Simulation summary

| Crystal | Space group | Functional | Mixing enthalpy with respect to Cmcm BaPdS2 and Cmcm BaPdSe2 [meV/atom] |
|---|---|---|---|
| Ba2Pd2SeS3 | Pm | WC | 4.521 |